First-principles data

## Al3 Co1 Cu8 Ti4 (P4/mmm), P = 4 GPa
EAM (force field) results
volume: 13.7 Å³/atom

## Mn1 Ni2 Pt1 (P4/mmm)
DFT-LDA results
formation energy: -0.14 eV/atom

## W3BC3 (Imm2), on the lattice of V3BC3
BEEF-vdW results
theoretical band gap: 0.00 eV

## C24H16S2 (P2_1/c)
r²SCAN+D3(BJ) results
remark: doubtful: the cell isn't fully relaxed
theoretical band gap: 1.86 eV